Simulation summary

When a two-dimensional crystal of gallium telluride GaTe (under an in-plane biaxial strain of +1.5%) is calculated with GGA-PBE, the electron effective mass is 0.12 mₑ. When Na6CdBr8 (Fm-3m) is calculated with r2SCAN+D3(BJ), the G$_{VRH}$ is 12.74 GPa, the E$_{VRH}$ is 31.78 GPa, the elastic stiffness c11 is 44.61 GPa, the elastic stiffness c12 is 9.08 GPa and the elastic stiffness c44 is 10.18 GPa.